First-principles data

HSE06 on r²SCAN+rVV10 geometries gives a free-standing (001) film of 6 cation layers cut from monoclinic (P21/c) HfO2 (with 1 HCl taken up on each face per 26 Å² cell) (remark: not checked against measurements; sensitive to the arrangement of H) a magnitude of the vacuum-level step across the film of 0.00 eV and a change in ionization potential relative to the bare film (from the bulk VBM, averaged over both surfaces) of 0.15 eV. r²SCAN+rVV10 predicts that a free-standing (011) film of 8 cation layers cut from monoclinic (P21/c) Hf0.5Zr0.5O2 (Hf and Zr in alternate planes, with 1 × (O replaced by NH) on each face per 38 Å² cell) (remark: not checked against measurements; sensitive to the arrangement of H) has a magnitude of the vacuum-level step across the film of 0.04 eV and a change in ionization potential relative to the bare film (from the bulk VBM, averaged over both surfaces) of 0.05 eV.